DFT results

Task: estimate the SCAN+rVV10 result for hexagonal magnesium mercury oxide (Mg₂HgO₃) (No. 187).
Answer: energy of formation -1.9 eV per atom

Task: estimate the DFT-r2SCAN result for tetragonal hafnium nickel copper silicide (HfNiCuSi₂) (No. 119).
Answer: energy of formation -0.6 eV per atom

Q: What does DFT (LDA) give for tetragonal As1 Ca2 Cs1 Rb1 Sb1 (No. 99) (remark: doubtful: it includes the strain energy of another functional's geometry)?
A: The energy of formation is -0.9 eV per atom.

Q: What does DFT-HSE06 give for monoclinic Ga1 In2 Sn3 Sr2 Zn2 (No. 5)?
A: The energy of formation is -0.3 eV per atom.

Q: What does DFT-HSE06 give for tetragonal Ba-Ag-Au-Zn compound BaAgAu₂Zn (No. 119)?
A: The energy of formation is -0.4 eV per atom.

Task: estimate the DFT-PBEsol result for cubic titanium tantalum germanide (Ti₂TaGe) (No. 225).
Answer: energy of formation -0.3 eV per atom

Task: estimate the mBEEF result for K3In2I5 (I4/mmm).
Answer: energy of formation -1.3 eV per atom

Q: What does PET-OMat-S (machine-learned potential) give for orthorhombic silver copper hafnium selenide (AgCuHfSe₃) (No. 63)?
A: The energy of formation is -0.7 eV per atom.

Q: What does PET-MAD-S 1.6 (machine-learned potential) give for CaAuCu4 (F-43m)?
A: The energy of formation is -0.2 eV per atom.

Q: What does SCAN give for tetragonal V-Cu-Al compound VCuAl₂ (No. 123)?
A: The energy of formation is -0.3 eV per atom.

Task: estimate the DFT-r2SCAN result for monoclinic Ba4 Ge1 S4 Se4 Si1 (No. 6).
Answer: energy of formation -1.8 eV per atom

Q: What does DFT-r2SCAN give for cubic Ca-Y-Ag-Ga compound CaYAgGa (No. 216)?
A: The energy of formation is -0.5 eV per atom.